formula, space group, case, functional, remark, result
La₄Sb₂S₃, #164, -, optB88-vdW, -, lowest optical phonon at the zone centre (negative if imaginary) 29.96 cm⁻¹
Zn2Cu, P4/nmm, -3.6% biaxial strain in the (001) plane, PET-OMat-S (machine-learned potential), -, "energy relative to the unstrained cell 2.363 meV/atom; mean in-plane stress, positive in tension -0.915 GPa"
SrAuP, #187, -, AM05, without LO-TO splitting, highest zone-center phonon 233 cm-1
CoRhO₄, #10, -, rVV10, doubtful, volume 11.0 Å³/atom
SrCrF₆, #149, in the SrMoF₆ lattice, r2SCAN, -, magnetic moment 0.25 μB/atom
Cd₆Te₅Se, #8, "ε_biax = +2.25% in the (010) plane, all other strains zero", r2SCAN, -, lowest optical phonon at the zone centre (negative if imaginary) 28.96 cm⁻¹
K2GeBr4, C2/m, on the lattice of K2SnBr4, r²SCANh, -, computed smallest direct gap 3.321 eV
PtPd5As, P4/mmm, -, PBEsol, -, volume 15.3 Å³/atom
Hf3S2SeTe3, R3, -3% biaxial strain in the (0001) plane, r²SCAN+D3(BJ), -, computed band gap 0.00 eV
cubic perovskite cesium metatantalate, -, -, LDA, without LO-TO splitting, highest zone-center phonon 430 cm-1
Ta₂TiVC₄, #25, -, PBEsol, -, computed band gap 0.00 eV
SrY₂Al₉, #166, -, WC, -, density of states within about 0.4 eV of the Fermi level 0.466 states/eV per atom
ordered Cd₀.₁₂₅Hg₀.₃₇₅Zn₀.₅Te, #156, -, HSE06, -, computed smallest direct gap 0.784 eV
ordered In₀.₅Al₀.₂₅Ga₀.₂₅Sb₀.₂₅As₀.₇₅, #8, -, HSE06, -, formation energy -0.37 eV/atom
BeHgCdO₃, #44, -, r2SCAN, -, density 8.146 g/cm³; mean distance to the nearest neighbour 1.959 Å; lattice constant a 3.096 Å; lattice constant b 3.101 Å; lattice constant c 15.71 Å; mean distance from the O site to its 4 nearest neighbours 2.051 Å
VWGe₂Si₂, #12, -, r2SCAN, -, volume 13.8 Å³/atom
chalcopyrite CuBS₂, -, uniaxial strain ε = +1% along [110], r2SCAN, without LO-TO splitting, highest zone-center phonon 655 cm-1
AlBN₂, #115, under 6 GPa pressure, DD-RSH-CAM, -, computed smallest direct gap 5.327 eV
ScAu₄, #87, uniaxial strain ε = +1.6% along [110], PBEsol, -, volume 17.3 Å³/atom
LaScSe2, P4/mmm, -, LDA, -, volume 23.6 Å³/atom
W₂Nb, #63, biaxially strained by -1.2% in the (100) plane, PBEsol, -, "density of states within about 0.2 eV of the Fermi level 0.406 states/eV per atom; energy relative to the unstrained cell 7.562 meV/atom; mean in-plane stress, positive in tension -6.279 GPa"
Nb₂Pd, #129, under 2 GPa pressure, HSE06, -, volume 16.7 Å³/atom
ordered Hf₀.₅Zr₀.₅GeO₄, #8, -, PBEsol, -, computed smallest direct gap 3.974 eV
BaCaLaNbO₆, #82, -, BEEF-vdW, -, volume 15.6 Å³/atom